Computed values

| compound | case | theory | remark | vertical ionization energy [eV] | adiabatic ionization energy [eV] |
|---|---|---|---|---|---|
| gaseous Al(acac)3 | name: tris(acetylacetonato)aluminium | r²SCAN-D4//ωB97X-D3(BJ) | not checked against measurements; this method's vertical and adiabatic electronic energies are in an impossible order, so at least one is poor | 7.41 | 7.47 |